Q: What does PBEsol on HSE06 geometries give for the model's 2 Ga atoms bonded to two As, one H and one O in the GaAs in a stack of Al<sub>2</sub>O<sub>3</sub> on gallium-terminated (001) GaAs (remark: atoms' shifts narrowly missed their lab check; one small model of the interface)?
A: The mean initial-state Ga 2p binding-energy shift (relative to the mean line inside the GaAs) is -0.46 eV, the lowest initial-state Ga 2p binding-energy shift (relative to the mean line inside the GaAs) is -0.50 eV and the highest initial-state Ga 2p binding-energy shift (relative to the mean line inside the GaAs) is -0.42 eV.